1. Fe3Sn, (0001) film, about 8 Å thick, with Re for the outermost Sn: DFT-PBE (remark: doubtful) work function 4.82 eV
2. Ni2GeSi in Pmc21, (010) surface, 5.7 Å film: DFT (LDA) work function 4.45 eV
3. monoclinic AlCu<sub>5</sub> in P2/m, no. 10, (001) facet, 19.0 Å film: DFT-PBE work function 4.89 eV
4. K2CuAs in Cmcm, (010) surface, 19.1 Å film: DFT-PBE work function 2.71 eV
5. cubic gold in Im-3m, no. 229, (111) facet, 3.7 Å film: DFT-PBEsol work function 5.21 eV [lab value: Au (Fm-3m): work function 5.33 eV (single crystal, (111) face, recommended from several methods)]
6. tetragonal CuPt in P4/mmm, no. 123, (110) facet, 5.9 Å film: DFT-PBE work function 5.23 eV
7. Heusler Co<sub>2</sub>MnSi, (110) facet, 5.8 Å film: DFT-PBE work function 4.74 eV
8. CuSn4 in Ccce, (110) surface, 11.1 Å film: DFT-PBE work function 4.12 eV
9. elemental mercury, (101) film, about 12 Å thick, with Cd for the outermost Hg: DFT-PBEsol work function 4.21 eV
10. Ge2TeSSe2, sheet: DFT-PBE work function 5.29 eV
11. rhombohedral Al<sub>4</sub>CuRu in R-3m, no. 166, (11-20) facet, 4.1 Å film: vdW-DF2 work function 4.17 eV
12. monoclinic AuCu<sub>3</sub>Sn<sub>4</sub> in C2/m, no. 12, (010) facet, 8.4 Å film: DFT-PBEsol work function 4.57 eV
13. Si2C in Fd-3m, (001) surface, 4.0 Å film: DFT-PBE work function 4.14 eV
14. monoclinic ordered CoGe<sub>0.5</sub>Si<sub>0.5</sub> in P2<sub>1</sub>, no. 4, (100) facet, 13.6 Å film: PW91 work function 4.41 eV
15. rhombohedral C<sub>2</sub>ScTa in R-3m, no. 166, (11-20) facet, 6.4 Å film: DFT-PBEsol work function 3.25 eV
16. tetragonal LaNi<sub>2</sub>P<sub>2</sub> in I4/mmm, no. 139, (100) facet, 6.0 Å film: DFT-PBE work function 3.86 eV